Simulation summary

Within DFT (r2SCAN), Cu2GeTe2Se (Imm2) (remark: +1.22 eV on another face) is found to have an O adsorption energy (r2SCAN) of 1.724 eV.
The (1 1 0) facet of chalcopyrite AlCuTe2 (sites: 1) was studied in the study of adsorption in the RPA (on RPBE's orbitals and r2SCAN's structures), where its hydrogen adsorption energy in the random phase approximation equals 0.52 eV.
Within r2SCAN, harmonic, orthorhombic perovskite ZrCaO3 is found to have a lowest zone-center optical phonon frequency from r2SCAN (imaginary modes shown as negative) of 91 cm-1, a highest q = 0 phonon frequency from the analytic part of the r2SCAN dynamical matrix of 770 cm-1, a r2SCAN frequency of the softest cell-doubling mode (imaginary shown as negative) of 66 cm-1, a wavenumber of the largest imaginary mode at the r²SCAN level (written as negative, 0 if absent) of 0 cm-1, an upper limit of the r2SCAN phonon spectrum of 770 cm-1 and an avg. phonon freq. (DFT, r2SCAN) of 324 cm-1.
Within an optimally tuned hybrid (PBE-based), barium titanium niobium oxide (Ba2Ti3Nb4O18) (P21/c, No. 14) is found to have a tuned SR EXX fraction of 22.0 % and a WF spread Ω for the orbital used to tune the hybrid of 1.12 Å².
Within DFT (r2SCAN), a neutral Zn vacancy in MgZn3O4 (Cm) (Zn-rich) is found to have a defect formation energy of 6.36 eV.
Within DFT (r2SCAN), the (1 0 2) facet of tungsten germanide (WGe2) (Pnma, No. 62) is found to have a H adsorption energy (r2SCAN) of -0.43 eV, a N adsorption energy (r2SCAN) of -1.15 eV and an E_ads(H) − E_ads(N) (r2SCAN) of 0.716 eV.
barium tin arsenide (BaSnAs2) (I4/mcm, No. 140) was studied in r2SCAN+rVV10, where its volume per atom equals 28.1 Å^3/atom.
SrZn2As2 (P-3m1) was studied in DFT (r2SCAN), where its calculated Eg equals 0.72 eV.
The (1 0 1) facet of KRbCO3 (P21/c, No. 14) was studied in DFT (r2SCAN), where its surface energy per unit area equals 0.36 J/m².
Within r2SCAN+rVV10, SnLiSbSe3 (P3m1, No. 156) is found to have an E_f of -0.61 eV per atom.
Within r2SCAN+rVV10, zirconium telluride (ZrTe3) (P21/m, No. 11) is found to have a bulk elastic modulus of 33 GPa.
the Hg-Cd compound Hg7Cd5 (C2/m, No. 12) was studied in DFT (r2SCAN), where its density ρ equals 11.22 g/cm³, its E_compound − E_competing phases equals 16 meV/atom, its crystal binding energy relative to isolated atoms equals 0.70 eV per atom and its density of states at the Fermi energy equals 0.32 per eV per atom.
AgHg2InS4 (I-4) was studied in the study of doping limits (r2SCAN+rVV10, against HSE06's band edges), where its p-type doping limit relative to the valence band maximum equals 0.67 eV, its n-type Fermi-level pinning position below the conduction band edge equals -0.15 eV and its larger of the n-type and p-type doping limits equals 0.67 eV.
An Ag_i center in SnSi2O6 (C2/c, No. 15) was studied in r2SCAN, against HSE06's band edges, where its donor energy level below the bottom of the conduction band equals 0.92 eV and its distance of the deepest charge transition level from the closer band edge equals 1.00 eV.
The (-1 1 1) facet of Ga3WN20O56 (P1, No. 1) was studied in r2SCAN+rVV10 (remark: perhaps lowered by a distortion), where its surface energy per unit area equals 0.17 J/m².
platinum selenide (PtSe2) (R-3m, No. 166) was studied in r2SCAN+rVV10, where its rigidity modulus equals 22 GPa and its tensile modulus equals 57 GPa.